First-principles data

monoclinic In₃GaN₄ (Pm), +3% shear strain between [001] and [010] by GFN1-xTB (tight binding) -> strain energy Es 1.621 meV atom⁻¹, τ 1.078 GPa